Within RPBE//rev-vdW-DF2, the reaction PF* → F* + P* on Al-terminated NiAl(100) (remark: no saddle, as the path falls straight to the products) is found to have a top of the proposed energy profile, referenced to the adsorbed reactant of 0.32 eV.
Within r²SCAN+rVV10//rev-vdW-DF2, the reaction AlBr2* → AlBr* + Br* on Mo(110) (remark: the same calculation in rev-vdW-DF2 missed its lab check; no saddle, as the path falls straight to the products; the top lies below the separated reactants or products) is found to have a top of the proposed energy profile, referenced to the adsorbed reactant of -0.06 eV.
Within optB88-vdW//rev-vdW-DF2, the reaction Mo(CO)5* → Mo(CO)4* + CO* on Mo/Si-terminated tetragonal MoSi2(110) (remark: the same calculation in rev-vdW-DF2 missed its lab check; a pose with a barely broken bond is lower; the barrier may be far too high, as the path may not begin at the reactant's lowest pose; no saddle, as the path falls straight to the products) is found to have a top of the proposed energy profile, referenced to the adsorbed reactant of 0.23 eV.
Within RPBE//rev-vdW-DF2, the reaction Ir(EtCp)(chd)* → Ir(EtCp)* + chd* on Ir(211) (chd: 1,3-cyclohexadiene) (remark: an adsorbate's ring lies on the surface, and has nearly left its metal; no saddle was found on the path) is found to have a top of the proposed energy profile, referenced to the adsorbed reactant of 0.61 eV.
WCl* dissociation into W* and Cl* on O-precovered, Si-terminated tetragonal WSi2(112) (14.5 O/nm²) (1.24 nm² surface supercell) was studied in r²SCAN+rVV10//rev-vdW-DF2 (remark: the same calculation in rev-vdW-DF2 missed its lab check on clean surfaces' barriers; the surface itself rearranges; the layer rearranges into a higher form than its reference, and a lower one may exist; the layer has a lower arrangement that the search missed; the barrier may be too high, as the path starts above the reactants' lowest state; may include a further rebuilding of the surface; no saddle, and the path may rise further), where its top of the proposed energy profile, referenced to the adsorbed reactant equals 1.11 eV.
the reaction SiH4* → SiH3* + H* on Ni-terminated δ-Ni2Si(100) (axes b < a < c) precovered with 5.7 CO per nm² (1.05 nm² cell) was studied in rev-vdW-DF2 (remark: this method missed its lab check on clean surfaces' barriers; the layer rearranges into a higher form than its reference, and a lower one may exist; it may split as it lands; no saddle was found on the path), where its top of the proposed energy profile, referenced to the adsorbed reactant equals 0.06 eV.
Within r²SCAN+rVV10//rev-vdW-DF2, the reaction Al(C2H5)2(EtCp)* → Al(C2H5)2* + (EtCp)* on Al-terminated RuAl(100) (remark: the same calculation in rev-vdW-DF2 missed its lab check; an adsorbate's ring lies on the surface, and has nearly left its metal; no saddle, and the path may rise further) is found to have a top of the proposed energy profile, referenced to the adsorbed reactant of 0.16 eV.